DFT results

Task: estimate the transition-state theory on rev-vdW-DF2//r2SCAN+rVV10 result for MoO2Cl2 adsorbed on a full inhibitor layer of butyl(dimethylamino)dimethylsilane (bound by SiMe2(nBu)(NMe2) + H* → SiC6H15* + C2H7N; 2.1 per nm²), less one molecule per cell, on amorphous SiO2 with 4.1 OH per nm² (1.45 nm² cell) (remark: not checked against measurements; one patch of a glass that a learned potential made; the slab has a lower form; with estimated vibrations).
Answer: base-10 logarithm of the rate constant for desorption of the intact molecule in s⁻¹ at 250 °C 12.6

Q: What does HISS give for O-vacancy defect in low-density a-InGaZnO4 (5.53 g cm⁻³) (mean over samples) (remark: a learned potential made the glass; not checked against measurements)?
A: The energy separation EC − ET for the +2/0 transition between the lowest-energy sites of the two charge states is 0.26 eV.

Task: estimate the ωB97M-V/SMD//B3LYP-D4 with no outer waters result for [Cu(C2H7NO)(H2O)2]⁺(aq) (T-shaped, singlet, ligand bound by 1 amine N, protonated at alcohol O; ligand, in any protonation state: ethanolamine).
Answer: IAO charge on Cu 0.71 e, intrinsic atomic orbital charge on the ethanolamine ligand 0.22 e, mean q_IAO per H₂O ligand 0.04 e and max q_IAO(H) 0.442 e

Task: estimate the r2SCAN on HSE06 geometries result for an Au_i center in diamond cubic Si in No. 227 (spin-1/2 center with charge 0 and near-Td symmetry) (remark: this charge is never the stable one; probably depends on the cell's size).
Answer: sum of Au atomic spin populations 0.12 electrons and sum of Si atomic spin populations 0.88 electrons

Q: What does binary-encounter-Bethe (BEB) theory on Hartree-Fock orbitals with an ωB97M-V threshold give for gaseous RhMe (name: methylrhodium) (remark: not checked against measurements; Hartree-Fock's electronic state may differ from DFT's; a ground state's spin is unsure)?
A: The total ionization cross section at an incident electron energy of 8 eV is 0.0349 Å², the total ionization cross section at an incident electron energy of 10 eV is 0.336 Å², the total ionization cross section at an incident electron energy of 12 eV is 0.960 Å², the total ionization cross section at an incident electron energy of 15 eV is 2.25 Å², the total ionization cross section at an incident electron energy of 20 eV is 4.40 Å² and the total ionization cross section at an incident electron energy of 30 eV is 7.05 Å².

Task: estimate the transition-state theory on rev-vdW-DF2//r2SCAN+rVV10 result for H2O adsorbed on a full inhibitor layer of aniline (bound by aniline → C6H6N* + ½ H2; 2.0 per nm²) on clean (0001) surface of cobalt (1.47 nm² supercell) (remark: r2SCAN+rVV10 missed its lab check on layers' densities and losses; includes a rearrangement of the surface).
Answer: Arrhenius activation energy Ea,des for desorption of the intact molecule, T = 250 °C 0.37 eV, base-10 logarithm of the rate constant for desorption of the intact molecule in s⁻¹ at 150 °C 11.0, base-10 logarithm of the rate constant for desorption of the intact molecule in s⁻¹ at 250 °C 11.9, base-10 logarithm of the rate constant for desorption of the intact molecule in s⁻¹ at 350 °C 12.5 and base-10 logarithm of the rate constant for desorption of the intact molecule in s⁻¹ at 450 °C 12.8

Q: What does harmonic transition-state theory on optB88-vdW//rev-vdW-DF2 give for the reaction H2* + Cl* → HCl* + H* on Al-terminated γ-TiAl(110) (remark: the same calculation in rev-vdW-DF2 missed its lab check on barriers; a lower path, on which other bonds change too, may exist)?
A: The common logarithm of the rate constant of the forward reaction in s⁻¹ per site, at 200 °C and unit coverages is -5.1, the common logarithm of the rate constant of the forward reaction in s⁻¹ per site, at 300 °C and unit coverages is -2.4, the common logarithm of the rate constant of the forward reaction in s⁻¹ per site, at 400 °C and unit coverages is -0.5 and the log₁₀(k_−1/s⁻¹), reverse step, per site with θ = 1 for each reacting adsorbate, T = 300 °C is 5.3.

Task: estimate the r2SCAN+rVV10 result for bis(cyclopentadienyl)dihydridomolybdenum adsorbed on a full inhibitor layer of acetylacetone (enol) (bound by Hacac + NH2* → C5H7O2* + NH3; 3.4 per nm²), less one molecule per cell, on a-Si3N4 with 4.3 NH2/nm² and 4.3 NH/nm² (1.16 nm² supercell) (remark: one patch of a glass that a learned potential made; the slab has a lower form).
Answer: shortest Mo–H distance between the molecule and an inhibitor (Mo in the molecule, H in the inhibitor) 3.26 angstrom, elevation of the precursor's Mo above the highest non-hydrogen atom of the undisturbed layer 1.7 angstrom and net molecular charge in the adsorbed state (Bader partitioning) 0.02 e

Q: What does B2GP-PLYP-D3(BJ)//ωB97X-D3(BJ) give for the electron-induced heterolysis C2H3Cl → CHCl⁺ + CH2⁻ in the gas phase (parent molecule: chloroethylene) (remark: not checked against measurements)?
A: The thermochemical onset at 0 K is 15.50 eV.

Task: estimate the r2SCAN ΔSCF on r2SCAN+rVV10 geometries result for a surface Ti atom (bonded to 5 N, and to Cl of the adsorbate; 0.1 Å below the adsorbate-free surface's top heavy atom; one of 4 alike) beside intact adsorbed HfCl4 on pristine TiN (100) facet (coverage 0.86 × 10¹⁴ cm⁻²) (remark: its lab check passed, but had no case like this).
Answer: EB(Ti 2p3/2) − EB(substrate Ti 2p3/2) 0.04 eV, initial-state Ti 2p3/2 chemical shift referenced to the substrate signal 0.11 eV and final-state contribution to the Ti 2p3/2 core-level shift relative to the substrate peak -0.07 eV

Task: estimate the PBEsol on rescaled r2SCAN geometries result for an extra N atom in amorphous WSi2 (mean over cells, without zero-point energy) (remark: not checked against measurements; a learned potential made the glass).
Answer: ΔE_sol per atom from N2(g) at the lowest-energy site -0.89 eV

Q: What does HISS give for the N_O defect in a-In-Ga-Zn-O with a cation ratio of In:Ga:Zn = 1:1:2 (O site with d(O–Ga) = 1.92 Å, d(O–Zn) = 1.94, 2.03 Å and d(O–In) = 2.20 Å in the defect-free cell, εF at CBM, μ = ½E(N2) and ½E(O2)) (remark: a learned potential made the glass; not checked against measurements, and a related check on crystals missed; a single hole may be bound too weakly; one site in one model)?
A: The energy required to form the defect in charge state 0 is 5.13 eV.

Task: estimate the rev-vdW-DF2 result for atomic H adsorbed on Mo(321) (remark: this method missed its lab check).
Answer: ΔE_form, H2(g) reference -0.77 eV

Q: What does r2SCAN+rVV10 with HSE06 band edges give for a Zn_i center in h-BN in No. 194 (remark: a lower state may be missing; the host's gap may be too narrow)?
A: The donor level (+/0) above Ev is 2.76 eV, the donor level (+/0) below Ec is 2.76 eV, the acceptor level (0/-) above Ev is 5.10 eV and the acceptor level (0/-) below Ec is 0.41 eV.

Q: What does CCSD(T)//PBE0-D3(BJ) give for the gas-phase reaction AlH2Et → AlH + C2H6 (remark: not checked against measurements)?
A: The molar enthalpy of reaction, Δ_rH_m, at 298 K is 97.1 kJ mol⁻¹.

Task: estimate the PBEsol ΔSCF on r2SCAN+rVV10 geometries result for a surface Ru atom (bonded to 6 Al and 4 Ru, and to N of the adsorbate; 0.2 Å above the adsorbate-free surface's top heavy atom; one of 2 alike) beside intact adsorbed SiMe2(NMe2)2 on pristine RuAl (110) facet (coverage 1.00 × 10¹⁴ cm⁻²) (remark: its lab check passed, but had no case like this; its calibration, in a metal, may not carry over).
Answer: Fermi-referenced Ru 3d5/2 XPS binding energy calibrated to a single measured peak 278.84 eV

Q: What does HSE06 + transition-state theory with a kT/h prefactor give for a Ge dangling bond (backed by two Si and one Ge) near the interface of SiO2 on relaxed Si0.25Ge0.75(001) (1.4 Å into the Si0.25Ge0.75 from interface 1, total charge 0, reaction: Ge• + H2O → Ge-OH + H) (remark: one path at one site in one model; the released atom ends up bonded, not free; not checked against measurements)?
A: The log10 of the ZPE-corrected forward rate constant in s⁻¹ at 125 °C is -3.5, the log10 of the ZPE-corrected forward rate constant in s⁻¹ at 400 °C is 3.4, the base-10 logarithm of the reverse rate constant (s⁻¹) including zero-point energy at 125 °C is 2.1 and the base-10 logarithm of the reverse rate constant (s⁻¹) including zero-point energy at 400 °C is 6.8.

Q: What does harmonic transition-state theory on r2SCAN+rVV10//rev-vdW-DF2 give for the BC(a) → B(a) + C(a) step on the NiSi2(111) slab terminated by Si (remark: the same calculation in rev-vdW-DF2 missed its lab check on barriers; a lower minimum than the products' lies just after the saddle)?
A: The log₁₀(k_−1/s⁻¹), reverse step, per site with θ = 1 for each reacting adsorbate, T = 300 °C is 9.3.

Task: estimate the r2SCAN+rVV10//rev-vdW-DF2 result for Rh(PF3) on PF3-precovered Rh(111) (3.0 PF3/nm²) (surface cell area 1.01 nm²) (remark: the same calculation in rev-vdW-DF2 missed its lab check on clean surfaces; the slab's lower magnetic state isn't used).
Answer: formation energy referenced to solid Rh and gas-phase HF, PH3 and H2 -2.07 eV

Task: estimate the r2SCAN on HSE06 geometries result for a W_i center in 4H-SiC (4H polytype, charge +1, spin 1/2, about C3v symmetry, nucleus: Si with 4 C at 1.77 to 2.05 Å and 1 W at 2.21 Å, 2.21 Å from the atom with the most spin, mean of 3 alike) (remark: the isotropic part lacks core polarization).
Answer: isotropic HFCC of ²⁹Si 10.3 MHz and ²⁹Si dipolar hyperfine coupling T (A∥ = a_iso + 2T) -1.83 MHz

Task: estimate the HSE06 on r2SCAN+rVV10 geometries result for the perovskite compound LaScO3 (epitaxial (001) film, +2% in-plane biaxial strain, P21/m symmetry) (remark: not checked against measurements).
Answer: computed band gap 5.82 eV

Q: What does r2SCAN-D4//ωB97X-D3(BJ) give for the gas-phase dissociative electron attachment e⁻ + MoOCl(OtBu) → MoCl(OtBu)⁻ + O (remark: not checked against measurements)?
A: The thermochemical onset at 0 K is 5.42 eV.

Q: What does transition-state theory on optB88-vdW//r2SCAN+rVV10 give for the reaction O-H* + Ru(EtCp)2 → O-Ru(EtCp)* + EtCpH (Ru(EtCp)2 = bis(ethylcyclopentadienyl)ruthenium) at a full inhibitor layer of bis(dimethylamino)dimethylsilane (bound by SiMe2(NMe2)2 + H* → SiC4H12N* + C2H7N; 1.8 per nm²), less one molecule per cell, on a-Al2O3 (7.2 OH/nm²) (1.11 nm² slab cell, gas phase at 10 Pa) (remark: not checked against measurements; an unconfirmed saddle; one patch of a glass that a learned potential made; the slab has a lower form; with estimated vibrations)?
A: The Arrhenius activation energy of the reaction from the adsorbed state at 250 °C is 1.78 eV, the base-10 logarithm of the unimolecular rate constant from the adsorbed state in s⁻¹ at 250 °C is -5.1, the log10 of the back-reaction rate constant in s⁻¹ at 250 °C is 10.5 and the log10 γ (γ = reaction probability per collision) at 250 °C is -11.1.

Task: estimate the r2SCAN+rVV10 result for one Cr atom on free-standing pristine monolayer h-BN, at 6% biaxial tension (relaxed adsorption geometry) (remark: this method missed its lab check).
Answer: absolute out-of-plane displacement from the sheet mid-plane 2.44 angstrom